First-principles data

DFT-r2SCAN gives BeHgS2 [Pmn21] a hole mass (harmonic mean over directions) of 0.965 m_e, a shear modulus (Hill average) of 32.34 GPa, a Young's modulus (Hill average) of 84.28 GPa, a highest zone-centre vibration of the computed cell of 558.3 cm⁻¹, a Poisson's ratio (Hill average) of 0.303 and a longitudinal speed of sound in a polycrystal of 4.421 km/s. DFT-HSE06 gives Au3Ag5 [I-4m2] (remark: doubtful: it includes the strain energy of another functional's geometry) an energy of formation of -0.05 eV/atom. DFT-r2SCAN predicts that TiPd2In [Fm-3m] has a density of states within about 0.4 eV of the Fermi level of 0.717 states/eV per atom. PBEsol+DMFT predicts that Ag4MoWO8 [F-43m] has a largest lasting moment of a d shell in the paramagnet of 0.000 μB and a largest instantaneous moment of a d shell of 1.567 μB. DFT-PBEsol predicts that neutral As_{S} (site 1 of 2) in Sc8As4S3 [C2/m] (30-atom simulation cell, with respect to the elemental phases) has a defect formation energy of 1.30 eV. PET-OMat-S (machine-learned potential) gives neutral Au_{Cu} in BaAuCu [P-6m2] (24-atom simulation cell, with respect to the elemental phases) a defect formation energy of -0.96 eV. DFT-PBEsol predicts that Hf2Mo3Si4 (100) [P2_1/c] (12.5-Å-thick slab) has a work function of 4.62 eV. DFT-PBEsol gives Ba6PtS5 (010) [C2/m] (13.4-Å-thick slab) a surface energy of 0.71 J/m2. DFT-PBEsol gives In3Ga4P7 [R3m] a shear modulus (Hill average) of 41.30 GPa, a Young's modulus (Hill average) of 104.7 GPa, an elastic constant C11 of 134.9 GPa and an elastic constant C12 of 45.87 GPa. mBEEF predicts that a sheet of TaW2SnS8 [Cm] (1 layer) has a calculated band gap of 0.00 eV. DFT-HSE06 gives a neutral Ru-on-La antisite (17-fold site) in La3Ru2Zn9 [C2/m] (28-atom cell) a density of states within about 0.4 eV of the Fermi level of 0.441 states/eV per atom. DFT-r2SCAN predicts that V2Fe3Si [P6_3/mmc] has a density of states within about 0.4 eV of the Fermi level of 0.730 states/eV per atom, a spin polarisation near the Fermi level of 37.29 % and a largest spin moment on one atom of 2.038 μB. MS-B86bl predicts that neutral V_{Hf} in HfNbO4 [P-42_1m] (24-atom simulation cell, with respect to the elemental phases) (remark: doubtful: it includes the strain energy of another functional's geometry) has a defect formation energy of 2.36 eV. DFT-r2SCAN predicts that Ti2Ga3 (100) [P4/m] (15.5-Å-thick slab) has a mean distance to the nearest neighbour of 2.655 Å, a distance between the film's outermost nuclei of 14.76 Å and a shortest distance between two atoms of 2.574 Å. DFT-HSE06 gives Ta2RuCoSi2 (11-20) [R-3m] (3.9-Å-thick slab) a work function of 4.02 eV. DFT-r2SCAN gives neutral Vac_{Rh} (site 2 of 3) in V3Rh5 [Amm2] (32-atom simulation cell, Rh-rich chemical potentials) (remark: doubtful: the cells may be in different spin or electronic states, so their differences needn't come from the stated change) a defect formation energy of 2.14 eV. PET-OMat-S (machine-learned potential) predicts that Cd3Zn3Te2S2Se2 [Cm] has a transverse speed of sound in a polycrystal of 1.946 km/s and an elastic Debye temperature of 215.3 K. DFT-PBEsol predicts that neutral Cd_{Zn} in Mg2CdZnO4 [P-4m2] (32 atoms/cell) has a calculated widest gap near the Fermi level of 1.259 eV and a calculated gap between filled and empty levels of 1.259 eV. mTASK gives HfAuCuIn (110) [F-43m] (6.9-Å-thick slab) a work function of 4.04 eV. HISS gives the (110) surface of ScAu2Zn [Fm-3m] (6.9 Å film) (remark: doubtful) a work function of 3.99 eV. DFT-r2SCAN predicts that Ta_{Ti} in CaTi2O4 [Cmcm] (on 1 of 12 sublattice sites) has a substitution energy of 2.24 eV. optPBE-vdW predicts that CmCl3 (0001) [P6_3/m] (4.1-Å-thick slab) has a largest spin moment on one atom of 6.734 μB. r²SCAN+D3(BJ) predicts that a 2D slab of GaSBr [Pmn2_1] (2 monolayers) has an ionization energy of 6.90 eV. HSE06+D3(BJ) gives W substituting for V (next to 6 S) in MoVS3Se [P3m1] (1 in 6) a density of states within about 0.4 eV of the Fermi level of 0.078 states/eV per atom, a spin polarisation near the Fermi level of -51.85 % and a largest spin moment on one atom of 1.026 μB. DFT (LDA) predicts that Br_{Se} (site 2 of 2) in Pb6SSe2Te3 [P3m1] (on 1 of 8 sublattice sites) (remark: doubtful: it includes the strain energy of another functional's geometry) has a substitution energy of -0.58 eV. DFT-HSE06 predicts that Rh3Sn (111) [Pm-3m] (6.8-Å-thick slab) has a density of states within about 0.2 eV of the Fermi level of 0.312 states/eV per atom. DFT-r2SCAN predicts that the (110) surface of V3Au2 [I4/mmm] (6.5 Å film) has a surface energy of 1.82 J/m2. DFT-HSE06 predicts that B_{C} in TiTa2C2 [C2/c] (on 1 of 12 sublattice sites) has a density of states within about 0.4 eV of the Fermi level of 0.372 states/eV per atom. DFT-r2SCAN predicts that LaRhGa3 (100) [I4mm] (8.6-Å-thick slab) has a work function of 3.94 eV. rev-vdW-DF2 gives neutral Nb_{Mo} in TiMo2NbC4 [P-1] (32-atom simulation cell, with respect to the elemental phases) (remark: doubtful: it includes the strain energy of another functional's geometry) a defect formation energy of -1.20 eV. DFT-PBEsol predicts that Ga3Al2Sb5 (100) [C2] (9.7-Å-thick slab) has a mean distance to the nearest neighbour of 2.689 Å, a distance between the film's outermost nuclei of 8.426 Å and a shortest distance between two atoms of 2.646 Å. DFT-PBEsol gives neutral V_{Sb} (next to 1 Ga and 3 In) in In3GaSb4 [Pmm2] (32-atom simulation cell, with respect to the elemental phases) (remark: doubtful) a defect formation energy of 2.23 eV.